First-principles data

Compound & Functional & Remark & Result \\
\hline
isolated Cu adatom at an Mn-alloyed B-type step edge on Cu(111) (Mn in alternate edge sites) & DFT-PBEsol & the same calculation in r2SCAN+rVV10 missed its lab check on barriers; the added element's arrangement is assumed & hopping activation energy on the upper side of the step, on the terrace 0.088 eV; step-edge diffusion barrier (hopping along the step's foot) 0.495 eV; energy barrier for an adatom at the upper step edge to hop down to the lower terrace 0.598 eV; Ehrlich-Schwoebel (ES) barrier, hopping mechanism, as descent saddle minus terrace saddle 0.418 eV; exchange barrier for interlayer transport down the step, measured from the upper-edge site 0.110 eV; E$_{ES}$ (exchange), descent saddle relative to terrace saddle -0.069 eV \\
single Rh adatom at an A-type step on Rh(111) with Ag in every other edge site & DFT-PBEsol & the same calculation in r2SCAN+rVV10 missed its lab check on barriers; the adatom is metastable, as it's lower once it enters or rearranges the surface; the added element's arrangement is assumed & hopping activation energy on the upper side of the step, on the terrace 0.207 eV; step-edge diffusion barrier (hopping along the step's foot) 0.798 eV; energy barrier for an adatom at the upper step edge to hop down to the lower terrace 1.372 eV; Ehrlich-Schwoebel (ES) barrier, hopping mechanism, as descent saddle minus terrace saddle 1.130 eV; exchange barrier for interlayer transport down the step, measured from the upper-edge site 0.386 eV; E$_{ES}$ (exchange), descent saddle relative to terrace saddle 0.144 eV \\
one adsorbed Mo atom at a step along the close-packed direction of Mo(110) with an alternating Mo–Mg edge & DFT-PBEsol & the same calculation in r2SCAN+rVV10 missed its lab check on barriers; the adatom is metastable, as it's lower once it enters or rearranges the surface; the added element's arrangement is assumed & hopping activation energy on the upper side of the step, on the terrace 0.641 eV; step-edge diffusion barrier (hopping along the step's foot) 1.015 eV; energy barrier for an adatom at the upper step edge to hop down to the lower terrace 2.445 eV; Ehrlich-Schwoebel (ES) barrier, hopping mechanism, as descent saddle minus terrace saddle 2.070 eV; exchange barrier for interlayer transport down the step, measured from the upper-edge site 0.537 eV; E$_{ES}$ (exchange), descent saddle relative to terrace saddle 0.162 eV \\
isolated Rh adatom at the A step of stepped Ru(0001) (square microfacet) & r2SCAN+rVV10 & this method missed its lab check on barriers; the slab's magnetism may be an artefact & hopping activation energy on the upper side of the step, on the terrace 0.508 eV; step-edge diffusion barrier (hopping along the step's foot) 0.949 eV; exchange barrier for interlayer transport down the step, measured from the upper-edge site 0.646 eV; E$_{ES}$ (exchange), descent saddle relative to terrace saddle 0.215 eV \\
a single Cu adatom at an A step (with a square microfacet) of fcc Co(111) & RPBE & the same calculation in r2SCAN+rVV10 missed its lab check on barriers & hopping activation energy on the upper side of the step, on the terrace 0.069 eV; step-edge diffusion barrier (hopping along the step's foot) 0.254 eV; energy barrier for an adatom at the upper step edge to hop down to the lower terrace 0.478 eV; Ehrlich-Schwoebel (ES) barrier, hopping mechanism, as descent saddle minus terrace saddle 0.410 eV; exchange barrier for interlayer transport down the step, measured from the upper-edge site 0.547 eV; E$_{ES}$ (exchange), descent saddle relative to terrace saddle 0.479 eV \\
isolated Ag adatom at a close-packed step of the Ag(100) surface & RPBE & the same calculation in r2SCAN+rVV10 missed its lab check on barriers & hopping activation energy on the upper side of the step, on the terrace 0.369 eV; step-edge diffusion barrier (hopping along the step's foot) 0.220 eV; energy barrier for an adatom at the upper step edge to hop down to the lower terrace 0.438 eV; Ehrlich-Schwoebel (ES) barrier, hopping mechanism, as descent saddle minus terrace saddle 0.109 eV; exchange barrier for interlayer transport down the step, measured from the upper-edge site 0.449 eV; E$_{ES}$ (exchange), descent saddle relative to terrace saddle 0.120 eV \\
isolated Co adatom at the A step of stepped Al(111) (square microfacet) & RPBE & the same calculation in r2SCAN+rVV10 missed its lab check on barriers; the adatom is metastable, as it's lower once it enters or rearranges the surface & hopping activation energy on the upper side of the step, on the terrace 0.182 eV; step-edge diffusion barrier (hopping along the step's foot) 0.846 eV; energy barrier for an adatom at the upper step edge to hop down to the lower terrace 0.805 eV; Ehrlich-Schwoebel (ES) barrier, hopping mechanism, as descent saddle minus terrace saddle 0.623 eV; exchange barrier for interlayer transport down the step, measured from the upper-edge site 0.209 eV; E$_{ES}$ (exchange), descent saddle relative to terrace saddle 0.027 eV \\
a single Ir adatom at an A step (with a square microfacet), with Ag in every second site of its edge, of Ir(111) & RPBE & the same calculation in r2SCAN+rVV10 missed its lab check on barriers; the adatom is metastable, as it's lower once it enters or rearranges the surface; the added element's arrangement is assumed & hopping activation energy on the upper side of the step, on the terrace 0.591 eV; step-edge diffusion barrier (hopping along the step's foot) 1.174 eV; energy barrier for an adatom at the upper step edge to hop down to the lower terrace 1.290 eV; Ehrlich-Schwoebel (ES) barrier, hopping mechanism, as descent saddle minus terrace saddle 0.527 eV; exchange barrier for interlayer transport down the step, measured from the upper-edge site 0.423 eV; E$_{ES}$ (exchange), descent saddle relative to terrace saddle -0.340 eV \\